Computed values

Formula & Space group & Case & Functional & Remark & Highest phonon wavenumber at q = 0 (without LO–TO splitting) [cm-1] \\
\hline
trigonal AlGaAsSb & #156 & +1.6% uniaxial strain along [0001] & PET-OMAD-S (machine-learned potential) & without LO-TO splitting & 317 \\